First-principles data

formula	symmetry	system	method	calculated energy gap [eV]
Zr2PtNiGe4	Pm	-	DFT (LDA)	0.0
(110)-oriented In3As2Sb surface	Cmc2_1	film 13.0 angstroms in thickness	hybrid DFT (HSE06)	1.2
Au2Ag7	P-62m	-	DFT-PBEsol	0.0
ZrNiSi	I4/mmm	(100) surface, 11.1 Å film	DFT-PBEsol	0.0